{"compound": "NiMoSi(100) surface", "space_group": "#62", "system": "film 8.9 angstroms in thickness", "method": "LDA", "remark": "doubtful: it includes the strain energy of another functional's geometry", "γ_surf [J/m2]": 3.29}
{"compound": "CdZnSe2", "space_group": "Pmn21", "system": "(100) surface, 8.2 Å film", "method": "HSE06", "γ_surf [J/m2]": 0.26}
{"compound": "HfSc₂Mg(101̄0) surface", "space_group": "#166", "system": "film 5.5 angstroms in thickness", "method": "LDA", "remark": "doubtful: it includes the strain energy of another functional's geometry", "γ_surf [J/m2]": 1.52}
{"compound": "YGeS(100) surface", "space_group": "#139", "system": "film 3.7 angstroms in thickness", "method": "vdW-DF3-opt2", "remark": "doubtful: it includes the strain energy of another functional's geometry", "γ_surf [J/m2]": 1.00}
{"compound": "LiGeBiTe₃(112̄0) surface", "space_group": "#156", "system": "film 6.4 angstroms in thickness", "method": "vdW-DF3-opt2", "remark": "doubtful: it includes the strain energy of another functional's geometry", "γ_surf [J/m2]": 0.54}
{"compound": "AlAuTa(001) surface", "space_group": "#129", "system": "film 8.7 angstroms in thickness", "method": "LDA", "remark": "doubtful: it includes the strain energy of another functional's geometry", "γ_surf [J/m2]": 1.31}
{"compound": "Zn₂Au₂Pd₅(010) surface", "space_group": "#12", "system": "film 6.0 angstroms in thickness", "method": "MACE-MPA-0 (machine-learned potential)", "γ_surf [J/m2]": 1.27}
{"compound": "SnNb(010) surface", "space_group": "#63", "system": "film 10.2 angstroms in thickness", "method": "HSE06", "remark": "doubtful: it includes the strain energy of another functional's geometry", "γ_surf [J/m2]": 1.24}
{"compound": "FrRbMnF6", "space_group": "F-43m", "system": "(110) surface, 12.5 Å film", "method": "PBEsol", "γ_surf [J/m2]": 0.13}
{"compound": "Ga₂Cu₄ZrSc(112̄0) surface", "space_group": "#187", "system": "film 4.2 angstroms in thickness", "method": "LDA", "remark": "doubtful: it includes the strain energy of another functional's geometry", "γ_surf [J/m2]": 1.84}
{"compound": "Rb2VCl4Br2", "space_group": "I4/mmm", "system": "(101) surface, 11.5 Å film", "method": "r2SCAN", "γ_surf [J/m2]": 0.04}
{"compound": "Ag₂H₂F₅(010) surface", "space_group": "#71", "system": "film 4.8 angstroms in thickness", "method": "r2SCAN+SOC", "remark": "doubtful: it includes the strain energy of another functional's geometry", "γ_surf [J/m2]": 0.17}
{"compound": "InPdPtLa(112̄0) surface", "space_group": "#187", "system": "film 9.2 angstroms in thickness", "method": "PET-MAD-S 1.6 (machine-learned potential)", "γ_surf [J/m2]": 1.09}
{"compound": "Au8ZnAl2", "space_group": "P-1", "system": "(001) surface, 13.2 Å film", "method": "HSE06", "remark": "doubtful: it includes the strain energy of another functional's geometry", "γ_surf [J/m2]": 0.94}
{"compound": "Zn₂AgPt₂(101) surface", "space_group": "#127", "system": "film 10.5 angstroms in thickness", "method": "PET-MAD-S 1.6 (machine-learned potential)", "γ_surf [J/m2]": 1.57}
{"compound": "Sn₃RhCa₃(001) surface", "space_group": "#12", "system": "film 14.2 angstroms in thickness", "method": "PET-OMat-S (machine-learned potential)", "γ_surf [J/m2]": 0.63}
{"compound": "GaZnNi₄Hf₂(112̄0) surface", "space_group": "#164", "system": "film 10.1 angstroms in thickness", "method": "r2SCAN", "γ_surf [J/m2]": 2.10}
{"compound": "SnTiS₃Se(110) surface", "space_group": "#44", "system": "film 5.0 angstroms in thickness", "method": "HSE06", "remark": "doubtful: it includes the strain energy of another functional's geometry", "γ_surf [J/m2]": 0.34}
{"compound": "Co₃Ti(100) surface", "space_group": "#139", "system": "film 3.6 angstroms in thickness", "method": "r2SCAN", "remark": "doubtful: it includes the strain energy of another functional's geometry", "γ_surf [J/m2]": 2.42}
{"compound": "GaB₂As₂Sb(100) surface", "space_group": "#44", "system": "film 7.1 angstroms in thickness", "method": "r2SCAN", "γ_surf [J/m2]": 0.69}
{"compound": "NiTaSi(100) surface", "space_group": "#62", "system": "film 12.3 angstroms in thickness", "method": "r2SCAN+SOC", "γ_surf [J/m2]": 3.13}
{"compound": "Pd₂Pt₇(0001) surface", "space_group": "#162", "system": "film 20.3 angstroms in thickness", "method": "PBEsol", "γ_surf [J/m2]": 1.76}
{"compound": "AlAu(001) surface", "space_group": "#129", "system": "film 10.5 angstroms in thickness", "method": "PET-MAD-S 1.6 (machine-learned potential)", "γ_surf [J/m2]": 0.70}
{"compound": "HgCd₃S₂Se₂(112̄0) surface", "space_group": "#160", "system": "film 10.5 angstroms in thickness", "method": "Stillinger-Weber (force field)", "γ_surf [J/m2]": 0.77}